Simulation summary

## Cs3KAg2SbBi (space group Pm, #6)
PET-MAD-S 1.6 (machine-learned potential) results
mean atomic volume: 41.0 Å3/atom